{"formula": "monoclinic MgHgSc₂S₄Cl₂", "sg": "C2/m, monoclinic", "xc": "HSEsol", "magnetic moment [μB/atom]": 0.0}
{"formula": "rhombohedral LiSc₆RhBr₁₂(11-20) slab", "sg": "R-3, rhombohedral", "xc": "r2SCAN meta-GGA", "adsorption energy of CO by the try's functional [eV]": -0.58, "length of the adsorbed CO's bond [Å]": 1.126}
{"formula": "orthorhombic Na₂HgGeO₄", "sg": "Pmn2₁, orthorhombic", "xc": "r2SCAN meta-GGA", "density [g/cm³]": 5.40, "energy above competing phases [meV/atom]": 35, "cohesive energy [eV/atom]": 3.76}
{"formula": "cubic ordered Mg₀.₂₅Hg₀.₇₅S", "sg": "P-43m, cubic", "xc": "DD-r²SCANH with spin-orbit coupling", "calculated band gap [eV]": 1.5}
{"formula": "cubic Ba₂HfTiO₆", "sg": "Fm-3m, cubic", "xc": "the study of doping limits (r²SCAN, against HSE06's band edges)", "p-type doping limit above the valence-band top [eV]": 0.86, "n-type doping limit below the conduction-band bottom [eV]": -0.55}
{"formula": "tetragonal La₄O₅Te(110) slab", "sg": "I-4, tetragonal", "xc": "r2SCAN meta-GGA", "surface energy [J/m2]": 0.9}
{"formula": "orthorhombic TaPt₂(001) slab", "sg": "Pnma, orthorhombic", "xc": "r2SCAN meta-GGA", "work function [eV]": 4.2}
{"formula": "tetragonal Ba₄GeSiAs₈", "sg": "I-4, tetragonal", "xc": "r²SCAN+rVV10", "density [g/cm³]": 5.12, "energy above competing phases [meV/atom]": 3, "cohesive energy [eV/atom]": 3.91}
{"formula": "rhombohedral LaMoN₃", "sg": "R3c, rhombohedral", "case": "neutral missing N atom", "xc": "GGA-PBEsol", "change of the net moment by a vacancy [μB]": 0.00}
{"formula": "Hf3Ge", "sg": "I-4", "xc": "r2SCAN meta-GGA", "shear modulus [GPa]": 73, "Young's modulus [GPa]": 183}
{"formula": "tetragonal CaSc₂Pt₃", "sg": "P4/mmm, tetragonal", "case": "neutral missing Ca atom", "xc": "r2SCAN meta-GGA", "energy of a vacancy of the least electronegative element [eV]": 2.09, "change of the net moment by a vacancy [μB]": 0.00}
{"formula": "rhombohedral LuNb₃O₆", "sg": "R-3, rhombohedral", "xc": "r2SCAN meta-GGA", "volume [Å³/atom]": 14}
{"formula": "orthorhombic InSe", "sg": "Pnnm, orthorhombic", "xc": "HSE06 hybrid DFT", "calculated band gap [eV]": 1.8, "experiment": "InSe (phase not stated): band gap = 1.2 eV (approximate)"}
{"formula": "orthorhombic K₄ZnPdS₄", "sg": "Pccm, orthorhombic", "xc": "r2SCAN meta-GGA", "magnetic moment [μB/atom]": 0.0}
{"formula": "cubic Pb₃Gd₂Zr₃O₁₂", "sg": "Im-3m, cubic", "xc": "r2SCAN meta-GGA", "density [g/cm³]": 7.90, "cohesive energy [eV/atom]": 6.18}
{"formula": "LiPtAl2", "sg": "Fm-3m", "xc": "r2SCAN meta-GGA", "formation energy [eV/atom]": -0.9}
{"formula": "orthorhombic FeOF", "sg": "Cmmm, orthorhombic", "xc": "r²SCAN+U", "magnetic moment [μB/atom]": 0.0}
{"formula": "CsPt5InTe2", "sg": "P4/mmm", "xc": "r2SCAN meta-GGA", "formation energy [eV/atom]": -0.5}
{"formula": "Ni(BF4)F", "sg": "Pnma", "xc": "r²SCAN+U+rVV10", "largest atomic moment [μB]": 1.73, "magnetisation [T]": 0.00, "lead of parallel spins over the best other order [meV per magnetic atom]": -11}
{"formula": "tetragonal ordered Mg₀.₅Zn₀.₅S(112) slab", "sg": "P-4m2, tetragonal", "xc": "r2SCAN meta-GGA", "surface energy [J/m2]": 0.6}
{"formula": "cubic Ni₁₆GaSi₃₁", "sg": "I-43m, cubic", "xc": "DFT-LDA", "shear modulus [GPa]": 56, "Young's modulus [GPa]": 152}
{"formula": "hexagonal NaCu₅", "sg": "P6/mmm, hexagonal", "xc": "r2SCAN meta-GGA", "calculated band gap [eV]": 0.0}
{"formula": "cubic SrPbAlTaO₆", "sg": "F-43m, cubic", "xc": "r2SCAN meta-GGA", "volume [Å³/atom]": 12}
{"formula": "rhombohedral CaSnS₂", "sg": "R-3m, rhombohedral", "xc": "HSE06 hybrid DFT", "calculated band gap [eV]": 1.8}
{"formula": "Cr2GeB2", "sg": "P-4m2", "xc": "r2SCAN meta-GGA", "calculated band gap [eV]": 0.0}
{"formula": "cubic CoSc₂O₄", "sg": "Fd-3m, cubic", "case": "gap: HSE06, wavelength: 589, thickness: 500", "xc": "an independent-particle absorption spectrum (r²SCAN+U, shifted to HSE06's gap)", "calculated height of the onset of absorption above the band gap [eV]": 0.17, "refractive index at 589 nm": 2.01, "birefringence at 589 nm": 0.001}
{"formula": "Rh2O3", "sg": "R-3c", "xc": "r2SCAN meta-GGA", "shear modulus [GPa]": 112, "Young's modulus [GPa]": 293}
{"formula": "orthorhombic SrB₂O₂S₂", "sg": "Pbcn, orthorhombic", "xc": "r2SCAN meta-GGA", "mean surface energy of the equilibrium shape [J/m²]": 0.26, "share of the equilibrium shape on its main form of face [%]": 49, "flatness of the equilibrium shape": 1.09, "elongation of the equilibrium shape": 2.37, "sphericity of the equilibrium shape": 0.77, "formation energy of a 5 nm particle [eV per atom]": -1.962}
{"formula": "tetragonal ordered CdTe₀.₇₅S₀.₂₅", "sg": "I-42m, tetragonal", "xc": "r²SCAN+rVV10", "shear modulus [GPa]": 14, "Young's modulus [GPa]": 38}
{"formula": "Ag2PbBeS4", "sg": "I-4", "case": "(101) surface", "xc": "r²SCAN+rVV10", "surface energy [J/m2]": 0.6}
{"formula": "trigonal Ti₃Pd₂AuBN₂(0001) slab", "sg": "P3m1, trigonal", "xc": "r2SCAN meta-GGA", "adsorption energy of F by r2SCAN [eV]": 0.86}
{"formula": "Ir3Te6S2", "sg": "R-3", "xc": "r2SCAN meta-GGA", "volume [Å³/atom]": 23}